Simulation summary

| crystal | symmetry | theory | remark | mean atomic volume [Å3/atom] |
|---|---|---|---|---|
| MnCu5 | #65 | HSE | - | 12.7 |
| Pt3Fe3Cu2 | Cmmm | HSE12s | - | 14.2 |
| Au5Bi | #10 | HSE12 | doubtful: it relaxed to a cell whose proportions differ from the given one's by over 8% | 19.4 |
| C16H11BrO | #1 | r2SCAN+rVV10 | - | 10.1 |